* Mo (Im-3m), V on Mo's site at the 1/2⟨111⟩ screw dislocation, dislocation with b = 1/2⟨111⟩ lying along ⟨111⟩, defect–image distance 8.1 Å along the line: DFT-PBEsol V nearest-neighbour distance at the dislocation core 2.64 Å, Löwdin charge on V at the dislocation core 0.31 e, distance r from the core center, most stable site 10.4 Å, Voronoi excess volume of its most favourable core site before segregation -0.2 %
* I_Cu defect 5.4 Å below the Cu(100) surface: BEEF-vdW on rescaled rev-vdW-DF2 geometries (remark: the same calculation in rev-vdW-DF2 missed its lab check on pure metals) substitution energy of I for Cu (I referenced to gas-phase HI minus ½ H2, Cu to solid Cu) 2.28 eV
* diamond cubic Si (Fd-3m), Zn_Si-As_Si, charge -1, atom: Zn with 3 Si at 2.34 Å and 1 As at 2.46 Å, part of the defect: HSE06 ΔSCF on r²SCAN geometries (remark: such values missed their lab check, which had only other elements; one k-point can split like atoms by about 0.3 eV) Zn 2p XPS chemical shift vs. Zn on the Si site (q = -2) 0.56 eV
* the reaction CH2CC* + O* → CHCC* + OH* on Ru(10-15): r²SCAN+rVV10//rev-vdW-DF2 (remark: the same calculation in rev-vdW-DF2 missed its lab check; a much lower path may exist) reaction barrier referenced to the separately adsorbed reactants 1.99 eV
* amorphous SiO2 with 4.1 OH/nm², MoOF4 adsorbed, in-plane cell area 1.45 nm², pressure of the gas 10 Pa: transition-state theory on rev-vdW-DF2//r²SCAN+rVV10 (remark: not checked against measurements; one patch of a glass that a learned potential made; the slab has a lower form) common logarithm of the fraction of sites occupied by the intact molecule at equilibrium at 250 °C, disregarding reactions -5.9
* gaseous CHFBrI, name: bromofluoroiodomethane: binary-encounter-Bethe (BEB) theory on Hartree-Fock orbitals with an ωB97M-V threshold (remark: not checked against measurements) σ_ion (total, electron impact, 10 eV) 0.0309 Å², σ_ion (total, electron impact, 12 eV) 0.718 Å², σ_ion (total, electron impact, 15 eV) 2.49 Å², σ_ion (total, electron impact, 20 eV) 5.12 Å², σ_ion (total, electron impact, 30 eV) 8.52 Å², σ_ion (total, electron impact, 50 eV) 11.1 Å²
* gas-phase ion-pair formation e⁻ + MoCp(CO)2 → Mo(CO)2⁺ + Cp⁻ + e⁻: r²SCAN-D4//ωB97X-D3(BJ) (remark: not checked against measurements) thermodynamic threshold energy at 0 K 9.84 eV
* antiperovskite Sc3InC (Pm-3m), relaxed using the r2SCAN functional: r²SCAN with spin–orbit coupling + Boltzmann transport with a constant mean free path (remark: the same calculation in r2SCAN missed its lab check; its Fermi surface is small, so slight doping could change this greatly) nH(295 K) from the magnitude of the mean Hall coefficient 0.0398 ×10²² cm⁻³, Hall mobility at 295 K divided by the mean free path in nm 6.55 cm² V⁻¹ s⁻¹
* second transition state in the aqueous cleavage of the Si-H bond of Si(OSiH3)3-H (a cluster model of silicon's native oxide) by water (helped by ethylenediamine), 3 further explicit waters, etchant at 1 mol/L, associative path; at this point: Si-H breaks and 2 H transfers: ωB97M-V/SMD//B3LYP-D4 Wiberg bond order (WBO) of the silicon–hydrogen bond to the leaving group 0.23, IAO partial charge of the central Si 1.81 e, q_IAO(leaving H) -0.29 e
* aqueous cleavage of the Ga-O bond of [Ga(OH)3-OSi(OH)3]⁻ (a cluster model of a silicate of Ga) by F⁻, 3 extra explicit H2O, [etchant] = 1 M, incoming ligand coordinates to the metal first: ωB97M-V/SMD//B3LYP-D4 (remark: this method missed its lab check; continuum solvation is poor at so high a charge; the metal has fewer neighbors than in many solids, so may react far more easily than its film; the metal may hold too few waters; ωB97M-V's barriers on metals are below measured ones; forms with a further bridge, which can be much lower, were left out) gas-phase electronic term ΔE‡_gas of the Gibbs energy of activation at 25 °C 169.5 kJ mol⁻¹, continuum solvation contribution to the Gibbs energy of activation at 25 °C -192.4 kJ mol⁻¹, vibrational zero-point term in the activation Gibbs energy at T = 25 °C 16.0 kJ mol⁻¹, thermal enthalpy component of the free energy barrier at 25 °C -7.4 kJ mol⁻¹, −TΔS contribution to ΔG‡ at 25 °C 73.5 kJ mol⁻¹
* Si/Ti-terminated FeB-type TiSi(001) with a flat, clean surface, terminated with the top layer 1.13 Å above the next (Si/Ti) layer, (1×1) surface cell: DFT (r2SCAN) first interlayer spacing relaxation (negative if contracted) -10.8 %
* the reaction cyclo[C(CH2CH3)(SiH3)CHCHCHCH]* → cyclo[C(CH2CH3)(SiH2)CHCHCHCH]* + H* on Ni-terminated δ-Ni2Si(100) (axes b < a < c): rev-vdW-DF2 (remark: it probably has a faster way to split) TS Si···H distance (bond cleavage) 2.09 Å, magnitude of the TS imaginary frequency with the slab atoms held fixed 343 1/cm, transition-state net Bader charge of the adsorbate -0.15 e, ZPE(TS) − ZPE(reactant state) -0.04 eV
* nitrogen incorporated in place of oxygen in an amorphous oxide of In, Ga and Zn in the atomic ratio 2:3:1, Fermi level at the conduction band edge, reference states ½N2 and ½O2, oxygen site with original nearest neighbors Ga (1.98 Å) and In (2.14, 2.20, 2.28 Å): DFT (r2SCAN) (remark: a learned potential made the glass; not checked against measurements, and a related check on crystals missed; one site in one model) formation energy of the defect in the +1 charge state 5.13 eV, formation energy of the defect in the -1 charge state 3.80 eV
* rutile TiO2, (111) film at +0.5% biaxial strain, space group C2/c: r²SCAN+rVV10 (remark: not checked against measurements; its symmetry isn't settled) strain energy relative to the unstrained cell 2.2 meV per formula unit, mean of the two in-plane principal stresses (tension taken as positive) 2.0 GPa
* cubic AlAs, point defect Hf_Al, using elemental reference phases for the atomic chemical potentials: rev-vdW-DF2 with HSE06 band edges (remark: not checked against measurements) formation energy ΔEf with the Fermi level at the center of the bandgap 1.03 eV, stable charge state q at midgap EF 1 e
* thermal ALD of RhAl on Al/Rh-terminated RhAl(110) from Rh(CH2CHCH2)3, then Al(N(CH3)2)3, then H2, doses: 10 Pa for 2 s then 100 Pa for 10 s then 100 Pa for 10 s, with 5 s purges: a mean-field microkinetic model on rev-vdW-DF2 (worse than guessing on published processes) (remark: this model missed its lab check; the model has no sink for the precursor's carbon, so any that stays limits growth; no sign that the precursor is stable; the precursor may go on decomposing, so the real window may end far lower; the film may be impure; the window has gaps) highest temperature of the ALD window, scanned from 50 to 400 °C 325 °C